Calculated properties

NiCo4Te10 [C2/m] by DFT (r2SCAN) => formation energy -0.1 eV/atom
Sn5O8 [P21/c] by r2SCAN+rVV10 => bulk modulus 63 GPa
As2Ca2Cd2Se2Sr [R-3m, #166] by DFT (r2SCAN) => magnetic moment 0.0 μB/atom
PdPt4SiSb [P4/mmm] by DFT (r2SCAN) => volume 16 Å³/atom
LiVO3 [P-1] by r2SCAN+U => bulk modulus 46 GPa
As12TcW5 [P-1, #2] by DFT (r2SCAN) => shear modulus 89 GPa, Young's modulus 225 GPa
BaO [P6_3/mmc, #194] by DFT (r2SCAN) => mean surface energy of the equilibrium shape 0.63 J/m², share of the equilibrium shape on its main form of face 37 %, flatness of the equilibrium shape 1, elongation of the equilibrium shape 1.22, sphericity of the equilibrium shape 0.95, formation energy of a 5 nm particle -2.644 eV per atom
Ti3TaOs5Ge [P21/m] by DFT (r2SCAN) => density 15.24 g/cm³, energy above competing phases 13 meV/atom, cohesive energy 7.22 eV/atom, states at Fermi level 0.36 per eV per atom
Mn11NNiP23 [P1, #1] by DFT (r2SCAN) => formation energy -0.4 eV/atom
S3Y2 (010) [Fddd, #70] by the study of adsorption in HSE06 (starting from r2SCAN's structures) => adsorption energy of S by HSE06 0.07 eV
AlAs6Ga3In2 [Pmn2_1, #31] by r2SCAN+rVV10 => magnetic moment 0.0 μB/atom
GeNi4Y (11-21) [P-6m2, #187] by DFT (r2SCAN) (remark: on (11−21), with the saddle 0.48 eV below the gas) => barrier to splitting gaseous NH3 in r2SCAN 0.00 eV
Cs2AgTaTe4 [Fddd] by r2SCAN+rVV10 => formation energy -0.8 eV/atom
Li8Ge2TeSe7 [Pm] by r2SCAN+rVV10 => magnetic moment 0.0 μB/atom
MgO [Fm-3m] by r2SCAN's harmonic phonons, and in part a learned potential's expansion of a structure that it relaxed and DFT didn't => zero-point shift of the gap, with r2SCAN's phonons -683 meV, shift of the gap at 300 K from the static crystal's, with r2SCAN's phonons -791 meV, change of the gap with temperature near 300 K, with r2SCAN's phonons -0.811 meV/K
Co9Fe5NiSi5 [P2_1, #4] by DFT (r2SCAN) => formation energy -0.4 eV/atom
Ge7Ru13Ti8 [P-1, #2] by DFT (r2SCAN) => formation energy -0.7 eV/atom
MnNZr [P4/nmm, #129] by DFT (r2SCAN) => magnetic moment 0.0 μB/atom
InTa2 [P4/nmm, #129] by r2SCAN+rVV10 => formation energy 0.1 eV/atom
Pd15Te4 [I-43d, #220] by DFT (r2SCAN) => formation energy -0.2 eV/atom
CsGe6Nb24Te24 [P2/m, #10] by r2SCAN+rVV10 => bulk modulus 30 GPa
Dy3CdO2(BH4)2Br4F [P3], (0001) surface by band alignment (HSE06, as a correction to r2SCAN+rVV10) (remark: 4f levels left out) => limiting barrier from GaAs by HSE06 0.65 eV, barrier for holes from GaAs by HSE06 at the most stable face 2.96 eV, barrier for electrons from GaAs by HSE06 at the most stable face 0.65 eV
K2O8RbTmV2 [P-3m1, #164] by DFT (PBEsol) => energy to lift an f electron into the empty bands, in the Hubbard-I limit 5.5 eV
Ag2O8Te3 [P-1, #2] by DFT (r2SCAN) => volume 15 Å³/atom
Be2Pt3Y [P6/mmm, #191] by DFT (PBEsol) => magnetic moment 0.0 μB/atom
Cd2InO2(BO3) [Pbam], (201) surface by DFT (r2SCAN) (remark: may be polar) => surface energy 1.0 J/m2
Zn8In2O11 [Immm] by DFT (r2SCAN) => density 6.21 g/cm³, energy above competing phases 88 meV/atom, cohesive energy 3.88 eV/atom
In2N3Sc4 [R-3m, #166] by DFT (r2SCAN) => bulk modulus 124 GPa
ordered K0.5Na0.5NbO3 [Amm2, #38], element: O by DFT (r2SCAN) => energy of a vacancy of O in a face 5.54 eV
ordered Sr0.8Ca0.2O [C2/m, #12] by DFT (r2SCAN) => formation energy -3.0 eV/atom
NNdOSr [P4/nmm, #129] by DFT (r2SCAN) => density 6.31 g/cm³, energy above competing phases 72 meV/atom
Ga4Hf12N9Y6 (100) [P-1, #2] by DFT (r2SCAN) => work function 4.0 eV